Computed values

With DFT-r2SCAN, we obtain for monoclinic CaAl2SiO6 (#5) a k²_max (thickness-shear mode) of 0.3 %, a maximum e31,f of a clamped film of 0.18 C m⁻² and a maximum energy harvesting figure of merit of 0.43 GPa.